## MgPb2Br5Cl (Cm)
r2SCAN+D3(BJ) results
calculated direct band gap: 3.781 eV

## Ag2CuAsSe4 (I-4)
SevenNet-0 (machine-learned potential) results
heat of formation: -0.12 eV atom⁻¹

## RbKZnSn (P2_1/m), ε_biax = +3.6% in the (001) plane, all other strains zero
DFT (r2SCAN) results
calculated energy band gap: 0.58 eV

## YPd6Zn (P4/mmm)
r2SCAN-L results
remark: doubtful: it includes the strain energy of another functional's geometry
heat of formation: -0.56 eV atom⁻¹